S2SeY4 in R-3m; r²SCAN; B0 77 GPa